DFT results

Formula, Symmetry, Case, Method, Strain energy Es [meV/atom], Half-trace of the in-plane stress tensor (compression negative) [GPa]
Mg₂HgSeTe₂, I-4m2, under biaxial strain of +3.6% in the (001) plane, DFT (PBE), 8.859, 1.210
Y2ScInN4, P2/m, -1.5% biaxial strain in the (010) plane, DFT (PBEsol), 7.266, -5.875